{"compound": "Ag(C2H2N3)(H2O)(aq) + C2H2N3⁻ = Ag(C2H2N3)2⁻ + H2O", "system": "ligand, in any protonation state: 1,2,4-triazole", "method": "ωB97M-V/SMD//B3LYP-D4 with 12 explicit outer waters", "remark": "this method missed its lab check; the method's mean absolute error on like measurements is 2.5 log units", "log K for binding at 25 °C": 5.5, "standard free energy of reaction (ΔG°_r, 25 °C) [kJ/mol]": -31.3}
{"compound": "GaAs(110) passivated with one OH group on every outermost Ga and one H atom on every outermost As", "system": "band of the torsion of OH bonded to Ga (one mode per cell) at the reacting site after the step O-H* + SiMe3(NMe2) → O-SiMe3* + HNMe2, 1.4 nm² surface cell", "method": "rev-vdW-DF2", "remark": "not checked against measurements; the product may have lower forms", "IR band intensity per simulation cell (electric field along the surface normal) [km/mol]": 11}